Simulation summary

| compound | symmetry | functional | G [GPa] | E [GPa] |
|---|---|---|---|---|
| Mn2AlTe4 | Fd-3m | DFT (r2SCAN) | 22 | 58 |